WC gives a neutral vacant hafnium site (site 2 of 2) in Hf2TaAlC3 (R3m, no. 160) (cell size N_atoms = 28) a density of states N(E) averaged over approximately EF ± 0.4 eV of 0.418 states/eV per atom. DFT-r2SCAN gives a neutral silicon antisite on the cobalt site in FeCoHfSi2 (I-4m2, no. 119) (cell size N_atoms = 25) a density of states N(E) averaged over approximately EF ± 0.4 eV of 0.472 states/eV per atom. DFT-r2SCAN gives Ti5In (P-62m) a density of states N(E) averaged over approximately EF ± 0.4 eV of 1.037 states/eV per atom. DFT-PBEsol gives FeCoPtNi5 (P4/mmm, no. 123) a density of states N(E) averaged over approximately EF ± 0.4 eV of 1.150 states/eV per atom, an electron spin polarization in an energy window around EF of -53.77 % and a maximum local spin moment of 2.843 μ_B. r2SCAN+SOC predicts that a neutral vacant antimony site in Li2PdSb (F-43m, no. 216) (cell size N_atoms = 32) has a density of states N(E) averaged over approximately EF ± 0.4 eV of 0.312 states/eV per atom. DFT-PBEsol predicts that WMo3C4 (Pmn21) has a density of states N(E) averaged over approximately EF ± 0.4 eV of 0.213 states/eV per atom, an arithmetic mean of the Voigt and Reuss shear moduli of 270.7 GPa, a Young's modulus E in the Hill approximation of 656.9 GPa, a ν (Hill average) of 0.213, a longitudinal wave velocity of the polycrystalline aggregate of 8.377 km/s and a S-wave velocity of the polycrystalline material of 5.057 km/s. AM05 predicts that aluminum at the gallium position in Hf2GaAs3 (P-4m2, no. 115) (substitution level 1/8) has a density of states N(E) averaged over approximately EF ± 0.4 eV of 0.354 states/eV per atom. vdW-DF3-opt1 gives hafnium at the rhodium position in A15 Cr3Rh (Pm-3n, no. 223) (doped with 25% hafnium) a density of states N(E) averaged over approximately EF ± 0.4 eV of 1.231 states/eV per atom. DFT-HSE06 gives S substituting for Se (5-fold site) in Pd3Se4 (P-1) (1 in 20) a density of states N(E) averaged over approximately EF ± 0.4 eV of 0.371 states/eV per atom. DFT-PBEsol predicts that NiRh2O4 (I41/amd, no. 141) has a density of states N(E) averaged over approximately EF ± 0.4 eV of 0.605 states/eV per atom, an electron spin polarization in an energy window around EF of -65.15 % and a maximum local spin moment of 1.267 μ_B. LAK predicts that calcium at the platinum position in MoPt2-type WPt2 (doped with 25% calcium) has a density of states N(E) averaged over approximately EF ± 0.4 eV of 0.718 states/eV per atom. DFT-r2SCAN predicts that RuPt2NiAl4 (I4/mmm) has a density of states N(E) averaged over approximately EF ± 0.4 eV of 0.317 states/eV per atom. DFT-HSE06 gives scandium at the lanthanum position in CaLaFe2O6 (Pmn21, no. 31) (substitution level 1/4) (remark: doubtful: the cell isn't fully relaxed) a density of states N(E) averaged over approximately EF ± 0.4 eV of 0.091 states/eV per atom, an electron spin polarization in an energy window around EF of 100 %, a total spin moment per cell of 36 μ_B and a maximum local spin moment of 3.904 μ_B. DFT (LDA) gives a neutral vacant gold site in Ba2Pd4AuSn3 (P-4m2, no. 115) (cell size N_atoms = 40) a density of states N(E) averaged over approximately EF ± 0.4 eV of 0.556 states/eV per atom. N12 gives bromine at the selenium position in CuIn2S2Se2 (C2, no. 5) (substitution level 1/10) a density of states N(E) averaged over approximately EF ± 0.4 eV of 0.612 states/eV per atom. DFT-r2SCAN gives CrNi7 (P-6m2, no. 187) a density of states N(E) averaged over approximately EF ± 0.4 eV of 1.304 states/eV per atom, an electron spin polarization in an energy window around EF of -32.24 % and a maximum local spin moment of 2.662 μ_B.